Relaxed structures from a DFT study of Fe on Si's site at the C core of the 90° Shockley partial in SiC (F-43m)

They can include metastable forms and reference structures, such as a clean host or a free molecule. Learned potentials proposed many of the starting structures, and made any amorphous part.

The defect in the dipole's cell (C288FeSi287, net moment 4 μB), relaxed in r2SCAN:
576
Lattice="15.0888 -15.1411 0.0158 16.9147 15.1411 -0.0209 0 0 12.3218" pbc="T T T"
Si 17.459 -12.283 0.011
C 12.054 -10.415 0.01
Si 13.837 -9.778 0.009
C 8.443 -7.882 0.016
C 15.643 -5.362 0.005
C 20.931 -5.375 0.006
Si 22.71 -4.786 0.033
Si 6.601 -4.694 0.011
Si 17.428 -4.731 0.006
C 22.751 -2.897 0.03
C 27.847 -2.918 0.01
C 6.524 -2.803 0.005
C 17.531 -2.842 0.003
Si 2.874 -2.194 0.011
Si 14.031 -2.197 0.001
Si 19.326 -2.212 -0.001
C 2.615 -0.306 0.032
C 14.293 -0.314 0.002
Si 0.81 0.323 0.004
Si 6.05 0.362 0.016
C 16.278 2.212 -0.002
C 27.267 2.156 0.005
Si 18.079 2.845 -0.005
Si 29.044 2.829 -0.006
Si 12.825 2.897 -0.001
C 18.154 4.735 0.001
C 23.549 4.681 0.028
C 12.869 4.762 0.006
Si 25.352 5.33 0.005
Si 14.631 5.378 0.003
Si 19.95 5.357 0.005
C 9.349 7.23 0.004
C 14.639 7.255 0.007
C 19.967 7.255 0.002
Si 11.111 7.848 0.024
Si 16.402 7.889 0.001
Si 21.756 7.889 0.007
C 16.366 9.776 -0.003
C 21.732 9.79 -0.004
Si 12.839 10.353 0.013
Si 18.129 10.41 -0.007
C 18.031 12.3 -0.015
Si 14.471 12.908 -0.016
Si 10.914 0.499 0.137
Si 23.542 2.754 0.066
C 11.103 9.71 0.062
Si 24.521 -2.328 0.176
C 25.056 -0.504 0.61
Si 8.813 0.505 1.165
C 26.59 -0.496 1.318
C 9.409 -2.732 1.448
C 13.052 -12.935 1.547
Si 14.815 -12.295 1.55
C 14.739 -10.405 1.548
C 20.032 -10.365 1.529
Si 16.507 -9.77 1.546
C 11.13 -7.886 1.546
C 16.493 -7.883 1.544
C 21.779 -7.88 1.535
Si 12.93 -7.254 1.547
Si 18.263 -7.248 1.542
C 12.965 -5.352 1.546
C 18.291 -5.367 1.542
C 7.55 -5.297 1.547
Si 20.067 -4.751 1.545
Si 9.367 -4.661 1.507
Si 14.769 -4.728 1.545
C 20.146 -2.865 1.54
C 14.875 -2.836 1.547
Si 11.336 -2.152 1.525
Si 16.69 -2.201 1.54
C 22.169 -0.379 1.492
C 16.933 -0.315 1.527
Si 18.757 0.316 1.5
Si 30.173 0.312 1.512
C 3.261 2.23 1.533
C 13.648 2.218 1.54
C 18.959 2.204 1.529
C 8.449 2.318 1.464
Si 20.793 2.808 1.535
Si 4.983 2.906 1.515
Si 10.202 2.943 1.525
Si 15.425 2.851 1.54
C 15.497 4.737 1.542
C 20.846 4.712 1.544
C 26.244 4.666 1.539
C 10.224 4.789 1.54
Si 6.699 5.404 1.506
Si 11.992 5.377 1.546
Si 17.275 5.37 1.541
C 17.292 7.261 1.542
C 22.668 7.253 1.549
Si 13.752 7.872 1.55
Si 19.072 7.893 1.541
C 19.042 9.789 1.536
Si 15.468 10.395 1.54
Si 20.822 10.432 1.535
C 15.371 12.281 1.525
Si 17.109 12.931 1.524
C 16.887 14.822 1.519
Si 11.132 -9.804 1.552
Si 23.552 -7.294 1.551
Si 7.545 -7.23 1.559
C 23.545 -5.446 1.573
Si 25.296 -4.843 1.631
C 3.825 -2.812 1.555
Si 21.922 -2.27 1.558
Si 26.965 -2.332 1.557
Si 5.61 -2.143 1.568
C 5.336 -0.256 1.612
C 11.756 -0.302 1.588
Si 3.48 0.345 1.563
Si 13.499 0.328 1.558
Si 26.269 2.726 1.553
Si 22.654 5.329 1.567
C 11.995 7.239 1.56
C 13.723 9.748 1.554
C 25.264 -2.998 1.719
C 24.383 2.106 1.657
Si 23.919 0.231 1.871
C 9.091 -0.277 2.892
Si 8.6 -2.104 3.021
C 29.277 -0.336 3.012
Si 21.338 0.272 3.019
Si 27.401 0.263 2.965
Si 7.579 2.948 3.013
C 7.581 4.802 3.04
C 15.715 -12.925 3.089
Si 17.465 -12.285 3.092
C 12.051 -10.422 3.088
C 17.396 -10.401 3.086
Si 13.835 -9.782 3.087
Si 19.151 -9.759 3.079
C 8.442 -7.884 3.096
C 13.824 -7.887 3.085
C 19.133 -7.887 3.081
Si 15.608 -7.255 3.083
Si 20.898 -7.272 3.078
Si 10.237 -7.231 3.083
C 15.644 -5.365 3.082
C 20.902 -5.415 3.082
C 10.256 -5.303 3.07
Si 22.671 -4.847 3.093
Si 12.079 -4.704 3.086
Si 17.429 -4.733 3.08
Si 6.652 -4.636 3.093
C 22.673 -3.019 3.091
C 27.848 -2.905 3.105
C 12.162 -2.806 3.095
C 17.531 -2.845 3.079
C 6.646 -2.668 3.091
Si 2.867 -2.197 3.089
Si 14.02 -2.19 3.089
Si 19.321 -2.22 3.076
C 2.623 -0.306 3.087
C 14.294 -0.308 3.111
C 19.543 -0.331 3.056
Si 0.822 0.324 3.071
Si 10.864 0.344 3.09
Si 16.101 0.326 3.085
C 11.017 2.232 3.059
C 16.284 2.213 3.078
C 21.657 2.159 3.097
C 27.243 2.162 3.065
C 5.823 2.353 3.067
Si 18.085 2.845 3.073
Si 29.032 2.819 3.061
Si 12.791 2.852 3.076
C 12.85 4.732 3.084
C 18.159 4.738 3.079
C 23.546 4.682 3.129
Si 25.352 5.328 3.087
Si 9.346 5.396 3.073
Si 14.621 5.362 3.083
Si 19.956 5.361 3.083
C 9.343 7.249 3.082
C 14.633 7.243 3.087
C 19.978 7.266 3.081
Si 11.111 7.844 3.103
Si 16.399 7.883 3.082
Si 21.772 7.906 3.085
C 11.096 9.696 3.133
C 16.365 9.771 3.079
C 21.763 9.83 3.076
Si 12.831 10.356 3.097
Si 18.127 10.408 3.075
C 18.026 12.297 3.065
Si 14.465 12.916 3.057
Si 6.013 0.502 3.215
Si 23.532 2.757 3.186
Si 24.355 -2.351 3.27
C 23.842 -0.515 3.733
Si 8.106 0.51 4.249
C 22.302 -0.501 4.404
C 26.732 -0.383 4.55
C 8.439 2.319 4.548
C 13.038 -12.939 4.623
Si 14.809 -12.3 4.628
C 14.735 -10.409 4.628
C 20.031 -10.362 4.629
Si 11.15 -9.781 4.629
Si 16.504 -9.774 4.626
C 11.14 -7.874 4.623
C 16.489 -7.886 4.624
C 21.78 -7.879 4.619
Si 18.259 -7.253 4.62
Si 23.551 -7.285 4.636
Si 7.544 -7.232 4.637
Si 12.935 -7.249 4.624
C 12.969 -5.353 4.62
C 18.284 -5.374 4.62
C 23.544 -5.43 4.634
C 7.549 -5.301 4.633
Si 20.057 -4.765 4.616
Si 9.364 -4.663 4.623
Si 14.771 -4.729 4.621
C 20.13 -2.889 4.618
C 3.807 -2.831 4.623
C 14.881 -2.84 4.622
C 9.402 -2.735 4.619
Si 21.903 -2.328 4.61
Si 26.958 -2.276 4.635
Si 16.692 -2.202 4.618
Si 5.575 -2.144 4.628
C 16.936 -0.316 4.619
Si 3.418 0.336 4.646
Si 13.435 0.339 4.647
Si 18.738 0.32 4.601
Si 30.152 0.309 4.571
C 3.254 2.23 4.621
C 13.637 2.22 4.621
C 18.947 2.209 4.616
Si 15.422 2.847 4.617
Si 20.773 2.823 4.621
Si 26.339 2.806 4.638
Si 4.979 2.91 4.619
Si 10.196 2.897 4.596
C 15.495 4.735 4.622
C 20.839 4.722 4.627
C 26.279 4.711 4.622
C 10.22 4.759 4.605
Si 22.647 5.341 4.649
Si 6.701 5.401 4.592
Si 11.986 5.367 4.625
Si 17.275 5.367 4.62
C 11.992 7.232 4.638
C 17.291 7.257 4.621
C 22.665 7.26 4.631
Si 13.751 7.865 4.628
Si 19.071 7.888 4.621
C 13.722 9.74 4.629
C 19.039 9.781 4.615
Si 15.465 10.396 4.617
Si 20.816 10.423 4.614
C 15.369 12.286 4.604
Si 17.11 12.932 4.603
C 16.888 14.825 4.584
Si 25.301 -4.832 4.686
C 25.276 -2.978 4.743
Si 11.294 -2.155 4.65
C 5.163 -0.282 4.681
C 11.575 -0.271 4.694
C 24.557 2.14 4.742
Si 24.986 0.256 4.955
C 7.825 -0.284 5.96
Si 21.509 0.264 6.044
Si 19.325 -2.212 6.143
Si 8.319 -2.137 6.093
C 19.629 -0.332 6.099
C 29.36 -0.34 6.127
Si 27.565 0.26 6.083
C 21.688 2.16 6.137
C 5.874 2.257 6.144
Si 7.589 2.933 6.101
C 7.581 4.788 6.125
Si 9.349 5.378 6.143
C 9.349 7.226 6.148
C 18.03 12.3 6.147
Si 14.469 12.907 6.145
C 15.709 -12.926 6.17
Si 17.459 -12.284 6.171
C 12.054 -10.415 6.171
C 17.396 -10.396 6.167
Si 13.837 -9.778 6.17
Si 19.149 -9.741 6.161
C 8.443 -7.881 6.178
C 13.824 -7.883 6.167
C 19.138 -7.867 6.161
Si 15.608 -7.253 6.165
Si 20.908 -7.251 6.158
Si 10.241 -7.24 6.164
C 15.64 -5.363 6.163
C 20.923 -5.378 6.158
C 10.271 -5.328 6.15
Si 22.7 -4.791 6.175
Si 6.601 -4.694 6.172
Si 12.089 -4.716 6.161
Si 17.424 -4.73 6.155
C 22.747 -2.902 6.182
C 27.844 -2.919 6.171
C 6.524 -2.803 6.167
C 12.193 -2.824 6.16
C 17.53 -2.842 6.157
Si 2.874 -2.194 6.172
Si 14.031 -2.197 6.162
C 2.615 -0.307 6.193
C 14.293 -0.314 6.164
Si 0.81 0.322 6.165
Si 16.091 0.324 6.151
Si 6.05 0.362 6.177
C 16.278 2.212 6.159
C 27.267 2.156 6.167
C 11.072 2.343 6.153
Si 18.078 2.845 6.155
Si 23.543 2.755 6.226
Si 29.044 2.829 6.155
Si 12.825 2.897 6.16
C 18.154 4.735 6.162
C 23.549 4.682 6.19
C 12.869 4.762 6.166
Si 25.352 5.331 6.166
Si 14.631 5.377 6.164
Si 19.95 5.357 6.166
C 14.639 7.255 6.168
C 19.968 7.255 6.164
Si 11.108 7.847 6.179
Si 16.402 7.888 6.162
Si 21.756 7.889 6.168
C 11.091 9.71 6.205
C 16.366 9.775 6.158
C 21.732 9.79 6.158
Si 12.832 10.353 6.167
Si 18.129 10.41 6.155
Si 24.517 -2.33 6.334
Si 10.914 0.499 6.298
C 25.054 -0.507 6.769
Si 8.813 0.504 7.326
C 26.588 -0.498 7.479
C 23.573 -5.48 7.644
C 9.409 -2.732 7.609
C 22.165 -0.378 7.647
C 8.449 2.318 7.626
C 13.053 -12.935 7.708
Si 14.815 -12.294 7.711
C 14.74 -10.405 7.709
C 20.033 -10.364 7.689
Si 11.131 -9.804 7.713
Si 16.508 -9.769 7.707
C 11.13 -7.887 7.707
C 16.494 -7.882 7.705
C 21.783 -7.881 7.692
Si 12.93 -7.254 7.708
Si 23.559 -7.302 7.703
Si 7.545 -7.231 7.72
Si 18.264 -7.244 7.699
C 12.965 -5.353 7.707
C 18.282 -5.364 7.694
C 7.55 -5.297 7.708
Si 9.367 -4.661 7.669
Si 14.77 -4.729 7.706
Si 20.054 -4.732 7.679
C 20.13 -2.857 7.69
C 3.825 -2.812 7.716
C 14.876 -2.836 7.708
Si 21.902 -2.27 7.697
Si 26.96 -2.335 7.719
Si 11.337 -2.152 7.687
Si 16.692 -2.203 7.698
Si 5.61 -2.143 7.729
C 11.756 -0.301 7.75
C 16.934 -0.317 7.686
Si 3.48 0.345 7.724
Si 13.499 0.328 7.719
Si 18.758 0.314 7.658
Si 30.173 0.312 7.673
C 3.261 2.231 7.694
C 13.648 2.219 7.702
C 18.959 2.202 7.689
Si 26.268 2.725 7.713
Si 20.793 2.806 7.694
Si 4.983 2.906 7.676
Si 10.201 2.944 7.685
Si 15.425 2.85 7.701
C 15.496 4.737 7.704
C 20.846 4.711 7.704
C 26.243 4.665 7.7
C 10.222 4.791 7.698
Si 22.654 5.329 7.729
Si 6.7 5.402 7.665
Si 11.991 5.379 7.705
Si 17.275 5.37 7.702
C 11.992 7.241 7.717
C 17.292 7.26 7.703
C 22.668 7.253 7.71
Si 13.75 7.872 7.709
Si 19.072 7.892 7.702
C 13.717 9.748 7.711
C 19.042 9.788 7.697
Si 15.464 10.395 7.699
Si 20.821 10.432 7.696
C 15.37 12.281 7.686
Si 17.109 12.931 7.685
C 16.887 14.823 7.68
Si 25.294 -4.851 7.789
C 5.336 -0.256 7.774
C 24.381 2.103 7.819
C 25.256 -3.006 7.88
Si 23.916 0.225 8.029
C 9.091 -0.277 9.053
Si 27.4 0.261 9.125
C 15.717 -12.923 9.25
C 12.051 -10.423 9.249
C 17.4 -10.395 9.247
Si 13.835 -9.782 9.248
Si 19.157 -9.754 9.24
C 13.825 -7.887 9.246
C 19.141 -7.872 9.241
Si 15.609 -7.255 9.245
Si 20.921 -7.267 9.234
Si 10.237 -7.231 9.244
C 15.645 -5.365 9.244
C 20.835 -5.385 9.23
C 10.256 -5.303 9.231
Si 12.08 -4.704 9.247
Si 17.431 -4.732 9.241
C 17.531 -2.846 9.24
Si 2.867 -2.197 9.25
Si 19.318 -2.218 9.237
Si 8.6 -2.104 9.182
C 2.623 -0.305 9.248
C 19.543 -0.332 9.217
C 29.277 -0.337 9.173
Si 0.823 0.325 9.231
Si 16.103 0.325 9.246
Si 21.336 0.268 9.181
C 11.016 2.235 9.22
C 16.285 2.212 9.239
C 27.243 2.161 9.226
C 5.823 2.353 9.228
Si 18.086 2.843 9.234
Si 29.033 2.818 9.222
Si 7.579 2.948 9.174
Si 12.79 2.854 9.237
C 12.848 4.734 9.244
C 18.159 4.736 9.24
C 7.582 4.803 9.201
Si 25.352 5.327 9.248
Si 9.347 5.398 9.234
Si 14.619 5.363 9.243
Si 19.957 5.359 9.244
C 9.345 7.248 9.242
C 14.631 7.244 9.247
C 19.978 7.265 9.241
Si 16.397 7.883 9.243
Si 21.772 7.906 9.246
C 16.362 9.771 9.239
C 21.763 9.83 9.237
Si 18.125 10.408 9.235
C 18.026 12.297 9.226
Si 14.464 12.916 9.218
Si 17.467 -12.283 9.253
C 8.442 -7.885 9.257
Fe 22.682 -4.868 9.263
Si 6.652 -4.636 9.254
C 22.618 -2.979 9.255
C 27.847 -2.906 9.265
C 12.163 -2.806 9.256
C 6.646 -2.668 9.252
Si 14.022 -2.191 9.25
C 14.296 -0.308 9.272
Si 10.864 0.345 9.252
C 21.656 2.157 9.257
Si 23.53 2.755 9.346
C 23.546 4.68 9.29
Si 11.112 7.843 9.264
C 11.097 9.695 9.295
Si 12.83 10.354 9.257
Si 24.352 -2.384 9.434
Si 6.014 0.502 9.375
C 23.834 -0.532 9.896
Si 8.106 0.511 10.411
C 22.293 -0.496 10.575
C 26.732 -0.385 10.71
Si 30.152 0.309 10.732
C 8.439 2.321 10.709
C 16.889 14.826 10.745
C 13.039 -12.938 10.783
Si 14.809 -12.299 10.789
C 14.736 -10.408 10.789
C 20.033 -10.359 10.79
Si 11.149 -9.783 10.79
Si 16.506 -9.771 10.787
C 11.14 -7.874 10.784
C 16.492 -7.885 10.785
C 21.787 -7.872 10.779
Si 23.563 -7.283 10.8
Si 7.544 -7.232 10.798
Si 12.936 -7.249 10.785
Si 18.263 -7.248 10.784
C 12.971 -5.353 10.782
C 18.284 -5.371 10.787
C 7.549 -5.301 10.793
Si 9.364 -4.663 10.783
Si 14.774 -4.729 10.784
Si 20.057 -4.743 10.798
C 20.119 -2.879 10.79
C 3.807 -2.831 10.784
C 14.883 -2.841 10.784
C 9.402 -2.735 10.779
Si 21.886 -2.32 10.796
Si 26.959 -2.277 10.795
Si 11.294 -2.154 10.811
Si 16.694 -2.203 10.782
Si 5.575 -2.144 10.789
C 5.163 -0.281 10.842
C 16.937 -0.318 10.782
Si 3.419 0.337 10.807
Si 13.435 0.339 10.808
Si 18.739 0.318 10.765
C 3.255 2.232 10.782
C 13.636 2.221 10.781
C 18.947 2.207 10.778
Si 15.423 2.847 10.778
Si 20.774 2.821 10.782
Si 26.338 2.802 10.798
Si 4.98 2.913 10.78
Si 10.195 2.899 10.758
C 15.494 4.735 10.782
C 20.839 4.721 10.788
C 26.278 4.708 10.783
C 10.218 4.764 10.77
Si 22.647 5.34 10.81
Si 6.704 5.405 10.753
Si 11.986 5.368 10.787
Si 17.275 5.366 10.78
C 11.991 7.233 10.801
C 17.291 7.256 10.781
C 22.665 7.259 10.791
Si 13.75 7.866 10.789
Si 19.07 7.888 10.781
C 13.721 9.741 10.791
C 19.038 9.781 10.775
Si 15.465 10.396 10.778
Si 20.816 10.423 10.775
C 15.37 12.287 10.764
Si 17.11 12.933 10.763
C 23.596 -5.45 10.889
Si 25.318 -4.839 10.861
C 25.277 -2.984 10.908
C 11.575 -0.271 10.854
C 24.553 2.131 10.9
Si 24.986 0.246 11.118
C 7.825 -0.284 12.121
Si 21.509 0.266 12.215
Si 27.566 0.261 12.244
C 15.709 -12.925 12.331
C 17.397 -10.395 12.328
Si 19.15 -9.74 12.323
C 13.824 -7.883 12.327
C 19.141 -7.866 12.323
Si 15.609 -7.253 12.326
Si 10.241 -7.241 12.325
Si 20.911 -7.248 12.32
C 10.271 -5.328 12.311
Si 12.089 -4.716 12.322
C 12.193 -2.824 12.321
Si 8.319 -2.137 12.253
C 19.629 -0.332 12.267
C 29.36 -0.339 12.288
Si 16.091 0.324 12.313
C 21.687 2.162 12.301
C 5.874 2.258 12.304
C 11.072 2.343 12.314
Si 7.589 2.935 12.262
C 7.581 4.791 12.287
Si 9.349 5.381 12.311
